N3≡Ga• + SH near the polar-face SiO2/GaN interface, 0.7 Å into the GaN from interface 1, the Ga face, (0001), of GaN against SiO2; DFT-HSE06 (remark: one site in one model; its depth differs with its charge; this method missed its lab check); isotropic S-33 hyperfine coupling of the atom with the most spin (charge state +1): 41.3 MHz